* C20H20AgF6N4P (I-4): r2SCAN+rVV10 density 1.80 g/cm³
* Ba7CuFe6F34 (C2/m): r2SCAN+U density 4.58 g/cm³
* SrCrSn2F8 (Pmmm): r2SCAN+U density 4.76 g/cm³
* VCr3As4 (P2/m): DFT (r2SCAN) density 6.28 g/cm³